1. Zn2Ge2Se3Te3 in Cm: PBE+D3(BJ) average distance from the Ge site to its 5 nearest neighbors 2.657 Å